Simulation summary

Within r2SCAN+rVV10, the (0001) surface of Ca3Cd2O4(OH)F (R-3m) is found to have an IE (semilocal DFT) of 6.97 eV and an electron affinity χ from a semilocal functional of 4.01 eV.
The (001) face of TlBi₄V₅W₄O₃₂ (P1) was studied in r2SCAN+rVV10 (remark: from the mean of two unlike faces), where its IE (semilocal DFT) equals 9.21 eV and its electron affinity χ from a semilocal functional equals 7.95 eV.
Within r2SCAN+rVV10, the (0001) face of Sn₃GeS₈ (R3̄m) is found to have an IE (semilocal DFT) of 6.87 eV and an electron affinity χ from a semilocal functional of 5.92 eV.
The (201) face of AlB₃O₆ (C2/m) was studied in r2SCAN+rVV10 (remark: the crystal distorts in a learned potential), where its IE (semilocal DFT) equals 7.75 eV and its electron affinity χ from a semilocal functional equals 1.94 eV.
The (0001) surface of Ba2PF (R-3m) was studied in r2SCAN+rVV10, where its IE (semilocal DFT) equals 2.54 eV and its electron affinity χ from a semilocal functional equals 1.27 eV.
The (0001) face of Ra₂P₂S₆ (P3̄m1) was studied in r2SCAN+rVV10, where its IE (semilocal DFT) equals 5.53 eV and its electron affinity χ from a semilocal functional equals 3.29 eV.
Within r2SCAN+rVV10, the (010) face of BiMoO₄Cl (Pca2₁) is found to have an IE (semilocal DFT) of 8.28 eV and an electron affinity χ from a semilocal functional of 5.85 eV.
Within r2SCAN+rVV10, the (110) surface of chalcopyrite MgSiAs2 (I-42d) (against: water) is found to have an IE (semilocal DFT) of 5.33 eV and an electron affinity χ from a semilocal functional of 3.89 eV.
Within r2SCAN+rVV10, the (1114) face of Zn₄Se₃F₂ (I4₁/amd) is found to have an IE (semilocal DFT) of 6.46 eV and an electron affinity χ from a semilocal functional of 4.21 eV.
The (101̄0) face of hexagonal delafossite YCuO₂ (against: GaAs) was studied in r2SCAN+rVV10, where its IE (semilocal DFT) equals 5.09 eV and its electron affinity χ from a semilocal functional equals 2.15 eV.
The (001) face of Ga₂AlF₇ (Cmcm) was studied in r2SCAN+rVV10, where its IE (semilocal DFT) equals 7.75 eV and its electron affinity χ from a semilocal functional equals 3.50 eV.
The (001) surface of HgBeO2 (P21) was studied in r2SCAN+rVV10, where its IE (semilocal DFT) equals 6.94 eV and its electron affinity χ from a semilocal functional equals 5.43 eV.